Computed values

With PBEsol on HSE06 geometries, we obtain for a scandium–vacancy defect pair (ScAl–VN) in aluminum nitride (charge 0, spin 1/2, about Cs symmetry, nucleus: Al with 3 N at 1.88 to 1.90 Å, 2.93 Å from the atom with the most spin) (remark: the isotropic part lacks core polarization) an isotropic hyperfine parameter a for ²⁷Al of -20.4 MHz and a ²⁷Al anisotropic hyperfine constant b (A∥ = a + 2b) of -1.89 MHz.